Calculated properties

| Compound | System | Functional | Remark | Electron affinity [eV] |
|---|---|---|---|---|
| molybdenum diselenide | 2D sheet, fixed MoS$_2$ cell | RPBE | - | 3.74 |
| stannous chloride | 2D sheet | DFT-PBEsol | - | 4.39 |
| As$_2$SeS$_2$ | 2D sheet, +1% in-plane biaxial strain | hybrid DFT (HSE06) | - | 3.44 |
| Ga$_6$TeS$_2$Se$_3$ | 2D sheet | DFT (r2SCAN) | doubtful | 3.58 |
| Ge2PtS3Se3 | sheet, +2% biaxial strain in its plane | HSE06@PBE | doubtful | 4.91 |
| ordered HfSe$_{0.75}$S$_{1.25}$ | 2D sheet | DFT-PBEsol | - | 5.24 |
| hafnia | 2D sheet, fixed PtO$_2$ cell | optB88-vdW | - | 3.42 |
| IrCoCl$_6$ | 2D sheet | DFT (LDA) | - | 5.29 |